Calculated properties

[DFT-r2SCAN] V2SiO5 (Cmc21): calculated gap between filled and empty bands at the mesh's k-points, which can be wider than the band gap (0 if under 0.1 eV) = 1.41 eV